r²SCAN+rVV10 run on amorphous SiO2 with 4.1 OH per 100 Å² of surface, reaction [C5H13O2Si]* + Mo(PhEt)2 → [C5H13O2Si]Mo(PhEt)* + PhEt (Mo(PhEt)2 = bis(ethylbenzene)molybdenum) at a full inhibitor layer of trimethoxy(propyl)silane (bound by Si(nPr)(OMe)3 + H* → SiC5H13O2* + CH4O; 2.8 per nm²), 1.45 nm² cell (remark: not checked against measurements; one patch of a glass that a learned potential made; the slab has a lower form) finished: reaction energy including product desorption, relative to the separated reactants = 1.92 eV